First-principles data

GaInAsSb/InAs (cation first, ε = +0.6% in InAs) was studied in PBEsol, where its absolute strain in the barrier layer equals 0.476 %.